C2Hf3 (space group No. 166), (11-20) surface, 4.9 Å film
functional: PET-OMAD-S (machine-learned potential)
surface energy: 2.89 J/m²

GaGe2Sb (space group No. 122)
functional: PET-OMat-S (machine-learned potential)
lowest optical phonon at the zone centre (negative if imaginary): 55.59 cm⁻¹

AgAlCu5Pt (space group No. 160), point defect Mg_Ag, 1 in 4
functional: r2SCAN
lattice constant a: 4.168 Å
lattice constant c: 20.81 Å
mean distance from the doped site to its 14 nearest neighbours: 2.775 Å
change in volume per atom: 0.021 %

HfGeTe (space group P4/nmm), (100) surface, 7.7 Å film
functional: SOGGA
remark: doubtful: it includes the strain energy of another functional's geometry
surface energy: 1.43 J/m²

Mo2TaVW4 (space group No. 115), neutral point defect W_Mo, 32-atom cell, from the pure elements
functional: r2SCAN+D3(BJ)-ATM
defect formation energy: 0.06 eV

Cd2SSe2Zn (space group No. 36), (110) surface, 12.4 Å film
functional: PBEsol
electron affinity: 4.58 eV

Co3Si (space group No. 59), (100) surface, 5.9 Å film
functional: LDA
net moment: 0.89 μB per atom

Ba2EuNbO6 (space group No. 87), neutral point defect Va_O (6-fold site), 30-atom cell, from the pure elements
functional: PBEsol
defect formation energy: 3.78 eV

InAu7Ge2 (space group I4/mmm)
functional: r2SCAN
volume: 19.0 Å³ per atom

Fr2AgAuCl6 (space group I4/mmm), (100) surface, 3.6 Å film
functional: r2SCAN
ionization potential: 6.49 eV

ordered Mg0.5Zn0.5S (space group No. 62), (001) surface, 20.6 Å film
functional: r2SCAN+D3(BJ)-ATM
electron affinity: 3.04 eV

Zr2AlC (space group R-3m)
functional: TASK
density of states within about 0.2 eV of the Fermi level: 0.267 states/eV per atom
mean Fermi velocity: 5.946 10⁵ m/s

Pd2AuCu2 (space group C2/m), (001) surface, 4.3 Å film
functional: EAM (force field)
surface energy: 1.82 J/m²

AlCrMnTi (space group No. 216), (110) surface, 8.4 Å film
functional: rMS-RPBEl
remark: doubtful
calculated band gap: 0.00 eV

CdO6PtRh2 (space group No. 65)
functional: HSE06
density of states within about 0.4 eV of the Fermi level: 0.281 states/eV per atom

InNTi2 (space group No. 194), (10-10) surface, 7.9 Å film
functional: PBEsol
density of states within about 0.2 eV of the Fermi level: 0.948 states/eV per atom